AlN, complex of a C dopant on a N site and a Hf dopant on an Al site, charge +1, spin 1/2, about C3v symmetry, nucleus: Al with 4 N at 1.88 to 1.95 Å, 7.05 Å from the atom with the most spin by DD-PBE0 on HSE06 geometries (remark: the isotropic part lacks core polarization) → a_iso(²⁷Al) 0.39 MHz, ²⁷Al anisotropic hyperfine constant b (A∥ = a + 2b) 0.30 MHz
α-Al2O3 (R-3c), Tc on Al's site, charge +3, spin 1/2, about C1 symmetry, nucleus: Al with 6 O at 1.84 to 1.95 Å, 3.35 Å from the atom with the most spin by HSE (remark: the isotropic part lacks core polarization) → a_iso(²⁷Al) 8.09 MHz, ²⁷Al anisotropic hyperfine constant b (A∥ = a + 2b) 1.53 MHz